We ran r2SCAN on the (102) surface of Sc4O4TeS2 (Amm2) (remark: may be polar) and found that its surface energy is 0.56 J/m2.
We ran r2SCAN on the magnesium zinc selenide MgZn4Se5 (P3m1) and found that its lattice thermal conductivity in its best direction at 300 K by the Boltzmann equation in r2SCAN is 13.64 W/(m K).
We ran r2SCAN on the gadolinium indium nitride Gd3InN (Pm-3m) and found that its shear modulus is 60 GPa and its Young's modulus is 146 GPa.
We ran HSE06 on SrYScTe4 (Pnma) and found that its theoretical least direct gap is 1.29 eV and its theoretical band gap with spin-orbit coupling is 1.08 eV.